Computed values

LDA run on Al3GaSb4 (P-43m) (remark: doubtful: it includes the strain energy of another functional's geometry) finished: enthalpy of mixing ΔH_mix from the F-43m end members GaSb and AlSb = 3.131 meV per atom
SCAN run on AlGa3Sb4 (P-43m) (remark: doubtful: it includes the strain energy of another functional's geometry) finished: enthalpy of mixing ΔH_mix from the F-43m end members GaSb and AlSb = 2.777 meV per atom
PBE run on AlGaSb2 (P-4m2) (remark: doubtful: it includes the strain energy of another functional's geometry) finished: enthalpy of mixing ΔH_mix from the F-43m end members GaSb and AlSb = 3.103 meV per atom